LAK gives a Nb-for-Ta substitution (Nb_Ta) in TaMoSe4 (P-6m2, #187) (1 in 4) a near-Fermi-level density of states (DOS, window half-width ≈ 0.4 eV) of 0.337 states/eV per atom. PBE+D3 predicts that cubic CaRbF3 has a GH of 30.04 GPa, a Hill Young's modulus EH of 75.89 GPa, a C11 of 112.9 GPa, a C12 of 23.68 GPa, a C44 of 22.93 GPa and a Hill-averaged Poisson ratio of 0.263. In the lab, it shows a shear modulus of 27.28 GPa (perovskite, 298 K, Hill average of measured single-crystal constants, ultrasonic pulse) and a Poisson's ratio of 0.27 (cubic perovskite, 298 K, Hill average of measured single-crystal elastic constants, ultrasonic pulse). PBE gives a NbMo2(0001) slab (P-3m1, #164) (5.6 Å film) a surface formation energy of 3.1 J m-2. PBE+D3 gives InGaSSe (R3m, #160) an electron effective mass m* of 0.12 m₀.